Simulation summary

Q: What does rev-vdW-DF2 give for the reaction cyclo[CH2CH2CH2CH2CH2CH]* → cyclo[CH2CH2CH2CH2CHCH]* + H* on Al/Ru-terminated RuAl(110) (remark: this method missed its lab check)?
A: The reaction barrier measured from the adsorbed reactant is 0.07 eV.

Q: What does rev-vdW-DF2 give for Ir(CH<sub>2</sub>CHCH<sub>2</sub>)(CO)<sub>3</sub>(ads) → Ir(CO)<sub>3</sub>(ads) + CH<sub>2</sub>CHCH<sub>2</sub>(ads) on H-covered Ir(211), initial H coverage 5.5 atoms nm⁻² (1.82 nm² cell) (remark: this method missed its lab check on clean surfaces' barriers; an adsorbed state may be short-lived; it may split as it lands; the barrier may be far too high, as the path may not begin at the reactant's lowest pose)?
A: The reaction barrier measured from the adsorbed reactant is 0.38 eV.

Q: What does optB88-vdW//rev-vdW-DF2 give for the reaction Ni(CH3CH(CH2)CH3)Cl* → Ni(CH3C(CH2)CH3)Cl* + H* on Al-terminated Ni2Al3(10-11) (remark: the same calculation in rev-vdW-DF2 missed its lab check; the barrier may be too low, as DFT didn't follow the whole path)?
A: The reaction barrier measured from the adsorbed reactant is 0.35 eV.

Q: What does r2SCAN+rVV10//rev-vdW-DF2 give for the reaction CHC* → CH* + C* on Al/Cu-terminated η2-CuAl(001) (axes b < c < a) (remark: the same calculation in rev-vdW-DF2 missed its lab check; the surface itself rearranges)?
A: The reaction barrier measured from the adsorbed reactant is 1.85 eV.

Q: What does rev-vdW-DF2 give for the reaction SiHOCH(CH3)2* → SiOCH(CH3)2* + H* on Si/Ti-terminated C54-TiSi2(131) (axes a < b < c) (remark: this method missed its lab check)?
A: The reaction barrier measured from the adsorbed reactant is 0.57 eV.

Task: estimate the rev-vdW-DF2 result for the reaction Ru(CH2CHCH2)2(cod)* → Ru(CH2CHCH2)2* + cod* on Ru(0001) precovered with 1.9 CH2CHCH2 per nm² (1.59 nm² cell, cod: 1,5-cyclooctadiene) (remark: this method missed its lab check on clean surfaces' barriers; DFT didn't follow the whole path; the saddle is mainly another motion than the bond's breaking).
Answer: reaction barrier measured from the adsorbed reactant 2.06 eV and E<sub>TS</sub> relative to the gas-phase reactant 0.77 eV

Task: estimate the optB88-vdW//rev-vdW-DF2 result for the elementary step MoO<sub>2</sub>(CH<sub>3</sub>)I* + * → MoO<sub>2</sub>I* + CH<sub>3</sub>* on Mo(111) (remark: the same calculation in rev-vdW-DF2 missed its lab check; the top lies below the separated reactants or products).
Answer: reaction barrier measured from the adsorbed reactant -0.04 eV

Q: What does RPBE//rev-vdW-DF2 give for SiH<sub>2</sub>CH<sub>3</sub>* dissociation to SiHCH<sub>3</sub>* and H* on Mo/Si-terminated t-MoSi<sub>2</sub>(110)?
A: The reaction barrier measured from the adsorbed reactant is 0.29 eV.